Calculated properties

We ran vdW-DF on γ-Si3N4 (space group Fd-3m) and found that its energy relative to the P63/m structure is 166.0 meV/atom.

When Ge3N4 (space group I-43d) is calculated with MS2 (remark: doubtful: it includes the strain energy of another functional's geometry), the energy relative to the P63/m structure is 54.62 meV/atom.

When Sn3N4 (space group I-43d) is calculated with r2SCAN+D3(BJ)+SOC, the energy relative to the P63/m structure is 3.90 meV/atom.